Calculated properties

hexagonal RhCu3 in P-6m2, #187 / DFT (PBEsol) / Debye characteristic temperature from elastic data 387.4 K
rhombohedral CdHgBe5S7 in R3m, #160 / DFT (PBEsol) / Debye characteristic temperature from elastic data 411.1 K